First-principles data

Li3Zn2F7 (space group Cmc21), (100) surface by DFT (r2SCAN) => ionization energy 7.7 eV
Gd5Mo2O12 (space group C2/m) by DFT (r2SCAN) (remark: the magnetic order is undecided) => largest atomic moment 6.86 μB, magnetisation 0.27 T, lead of parallel spins over the best other order -5 meV per magnetic atom
TlSc₄Se₃ (space group P6₃/mmc) by r2SCAN with the coupling to phonons => Sommerfeld coefficient γ in r2SCAN 20.39 mJ/(mol K²)
GeS2 (space group I-42d) by HSE06 with spin-orbit coupling where it matters, averaged at 300 K, over all directions => mean hole mass in HSE06 0.99 mₑ
CaLaFeSbO₆ (space group P1) by r2SCAN+U, with HSE06's ε∞ => largest coupling of a longitudinal thickness vibration 0.1 %, largest longitudinal piezoelectric voltage coefficient 14.6 mV m/N, largest harvesting figure e31,f²/ε 0.5 GPa, largest coupling of a shear thickness vibration 0.3 %
MnPt₈ (space group I4/mmm) by Meep, on r2SCAN => contrast of the mask's dense lines 97.0 %, mask's difference in best focus between two pitches 7.8 nm
SnSb2O5 (space group Pnma) by r2SCAN+rVV10 => formation energy -1.4 eV per atom
AlB2-type TaB2 (space group P6/mmm) by r2SCAN+rVV10 => density 12.34 g/cm³, energy above competing phases 60 meV/atom, cohesive energy 7.63 eV/atom, states at Fermi level 0.31 per eV per atom; vs experiment: density 12.5 g/cm³ (given as specific gravity), cohesive energy 502.9 kcal/mol, or 7.269 eV per atom (derived from formation enthalpy at 298 K)